Calculated properties

crystal & symmetry & case & theory & DOS near E$_F$ (about ±0.2 eV) [states/eV per atom] & mean Fermi velocity ⟨v$_F$⟩ [10⁵ m/s] & DOS spin polarization near E$_F$ [%] & maximum site-projected spin moment [μB] \\
\hline
FeNiN & P4/mmm & +1.5% (001) biaxial strain & r2SCAN & 0.609 & 2.968 & -14.91 & 2.927 \\